Calculated properties

A sheet of MoSSe (+2% biaxial strain in its plane) was studied in r2SCAN, where its strain-induced change in total energy equals 11.07 meV atom⁻¹ and its average in-plane stress (tensile positive) equals 2.950 N/m. Ca2AlBiO6 (space group Fm-3m) (at 6 GPa) was studied in WC, where its calculated band gap equals 1.04 eV. Within PET-OMat-S (machine-learned potential), Ta<sub>2</sub>Nb<sub>3</sub>MoC<sub>6</sub> (space group P3m1) (remark: without LO-TO splitting) is found to have an ω<sub>max</sub>(Γ) of 650 cm⁻¹. NbW (space group P3m1) was studied in PBEsol, where its atomic volume equals 17.0 Å^3/atom. Ru (space group Im-3m) was studied in PBE, where its DOS near E<sub>F</sub> (about ±0.2 eV) equals 2.024 states/eV per atom and its ⟨v<sub>F</sub>⟩ equals 3.599 10⁵ m/s. Nd<sub>2</sub>CuO<sub>4</sub> (space group I4/mmm) was studied in PW91, where its calculated band gap equals 0.00 eV. Within r2SCAN, TiSiN (space group I4<sub>1</sub>md) (-0.8% biaxial strain in the (001) plane) is found to have a net spin moment of 0.29 Bohr magnetons per atom. Within PBE, GeSb (space group P4/mmm) (remark: doubtful) is found to have an energy difference ΔE vs. the rock salt (B1) structure of 87.24 meV atom⁻¹.